{"formula": "VW5Mo6", "sg": "Immm, #71", "xc": "DFT (PBEsol)", "D(E) averaged from about 0.4 eV below to about 0.4 eV above EF [states/eV per atom]": 0.519, "shear modulus (VRH average) [GPa]": 136.7, "E_VRH [GPa]": 354.9, "νH": 0.298, "longitudinal wave velocity of the polycrystalline aggregate [km/s]": 5.826, "transverse sound velocity vt of the polycrystalline aggregate [km/s]": 3.125}
{"formula": "Hf2GaC", "sg": "R3m, #160", "case": "neutral Hf vacancy (VHf) (site 2 of 2), 28-atom supercell", "xc": "HSE06 hybrid DFT", "D(E) averaged from about 0.4 eV below to about 0.4 eV above EF [states/eV per atom]": 0.336}